DFT results

| Crystal | Case | Theory | Remark | Segregation energy at the most stable site, relative to a substitutional site in bulk CuAl2 (negative = favorable segregation) [eV] |
|---|---|---|---|---|
| Cl substituting for Al at the Σ5 (310)[001] symmetric tilt grain boundary in θ-CuAl2 | one solute atom per 0.91 nm² | DFT (PBEsol) | not checked against measurements | -1.40 |